Computed values

Formula	Symmetry	Method	Result
hexagonal Zn₂In₂S₅	P6₃mc	r²SCAN+rVV10 and r²SCAN	Tr(ε∞)/3 7.28
monoclinic Ag₂In₂Te₃S	C2	r²SCAN+rVV10 and r²SCAN	Tr(ε∞)/3 9.05
cubic LaAuSn	F4̄3m	DFT (r2SCAN)	Tr(ε∞)/3 25.68
triclinic SrAg₂SnSe₃S	P1	r²SCAN+rVV10 and r²SCAN	Tr(ε∞)/3 7.30
Cu2ZnGeSe2S2	Fmm2	DFT (r2SCAN)	Tr(ε∞)/3 9.71
orthorhombic ordered Hg₀.₅Zn₀.₅Se	Pmn2₁	r²SCAN+rVV10 and r²SCAN	Tr(ε∞)/3 8.72
tetragonal SrCu₂O₂	I4₁/amd	DFT (r2SCAN)	Tr(ε∞)/3 5.60; ⟨ε_static⟩ 13.8; average polar optical phonon (POP) energy 30 meV; average phonon energy 31 meV
CuAu-I ordered In₀.₅Ga₀.₅As	-	r²SCAN+rVV10 and r²SCAN	Tr(ε∞)/3 12.61